DFT results

Compound; Symmetry; Functional; ΔHf [eV atom⁻¹]
Mn2OSe; P-4m2; r2SCAN+rVV10; -1.39